DFT results

Calculations on Fe3Co3Zn2C2 [P4mm] with PBE yield a density of states within about 0.2 eV of the Fermi level of 0.706 states/eV per atom, a spin polarisation near the Fermi level of -70.33 % and a largest spin moment on one atom of 1.369 μB.

With PBEsol, we obtain for AuCu3-type ScIn$_3$ (ε$_{biax}$ = +2% in the (001) plane, all other strains zero) a density of states within about 0.2 eV of the Fermi level of 0.496 states/eV per atom, a mean Fermi velocity of 6.089 10⁵ m/s, an energy relative to the unstrained cell of 7.297 meV/atom and a mean in-plane stress, positive in tension of 2.850 GPa.